DFT results

formula  system  theory  remark  length of the shortest bond formed by the Cl atom, with Ti [angstrom]  Bader charge on Cl [e]
Cl_N in the TiN(001)/a-HfO2/TiN(001) stack  interface 1, electrode-side interfacial plane, coordination 5 Ti, 8.6×10^13 cm^-2  r2SCAN  one site in one model  2.410  -0.82